DFT results

With ωB97X-D3(BJ), we obtain for the reactant complex of the gas-phase reaction MoO2Br2 + C6H5OH → MoO2(OC6H5)Br + HBr (singlet; second reactant: a molecular model of a phenolic hydroxyl; surface modeled: an oxidised carbon mask, or a resist) a hydrogen–bromine distance for the bond that the reaction forms of 2.74 Å and a MBO of the H–Br bond that forms in the reaction of 0.00. With ωB97X-D3(BJ), we obtain for the MoO2Br2 + HI → MoO2BrI + HBr TS (protolysis, gas phase) (singlet PES) a r(H–Br) for the bond being formed of 1.79 Å and a Mayer bond index for the forming H-Br bond of 0.35.